Ho-123 (Ba2HoCu3O7): calculated and measured properties

### Density
| source | value | notes |
|---|---|---|
| r²SCAN | 7.2 g/cm³ | calculated |
| lab | 7.09 g/cm³ | - |

### Bulk modulus
| source | value | notes |
|---|---|---|
| r²SCAN | 128 GPa | calculated |
| lab | 167 GPa | powder, oxygen-deficient O7-δ, high-pressure X-ray diffraction |